Simulation summary

* BiO24P6Ta3 (R3): DFT-HSE06 theoretical Eg 4.6 eV
* C22H36CoN6O12 (P-1): r2SCAN+rVV10 shifted to the HSE06 gap refractive index at 589 nm for light polarized at 29° to a 1.50, RI at 589 nm (25° from the c axis) 1.67, index of refraction at 37° to the b-axis for a wavelength of 589 nm 1.76
* Cu2Ga2SSe3 (C2): DFT-r2SCAN bulk elastic modulus 73 GPa
* Gd6C3Cl5 (C2/m): DFT-r2SCAN fractional change in magnetic moment per fractional change in volume 0.02, bulk modulus B 47.3 GPa
* Ge5La5Ni2 (C2/m): DFT-r2SCAN cell volume per atom 24 Å³/atom
* In2K2O6Sn (C2/m): DFT-r2SCAN potassium 3p occupation number per atom 6.0, VBM-referenced center of mass of the occupied K 3p partial DOS -11.88 eV, indium 5s occupation number per atom 0.6, VBM-referenced center of mass of the occupied In 5s partial DOS -4.13 eV, indium 5p occupation number per atom 0.7, VBM-referenced center of mass of the occupied In 5p partial DOS -2.44 eV
* MnPdS4 (Imma): DFT-r2SCAN cell volume per atom 19 Å³/atom
* CaCu2S2 (I4_1/amd): DFT-HSE06 theoretical direct band gap 2.75 eV, theoretical band gap with SOC 2.73 eV
* Ag3MnS8Sc3 (R-3m): DFT-r2SCAN VB1–VB2 splitting in the spin channel of the VBM 0.00 eV
* Al4LaMg8 (I4/mmm): DFT-r2SCAN free-carrier plasma frequency 4.75 eV, √⟨v_F²⟩ 6.76 ×10⁵ m/s, ρλ 15.8 ×10⁻¹⁶ Ω m², plasma frequency along the direction where it is lowest 3.90 eV, maximum Drude plasma frequency 6.10 eV, product of resistivity and electron mean free path along the most favourable axis 10.3 ×10⁻¹⁶ Ω m²
* AgBa3Sr6 (P2_1/m): DFT-r2SCAN average Bader charge of Ba 0.06 e, average Bader charge of Sr 0.32 e, average Bader charge of Ag -2.00 e
* C11H11AgN2O3S (P-1): r2SCAN+rVV10 effective mass of holes at 6° to the a-axis 1.3 m0, hole effective mass mh* at 12° to the [01−1] axis 5.0 m0, hole effective mass mh* at 15° to the [1−1−1] axis 9.2 m0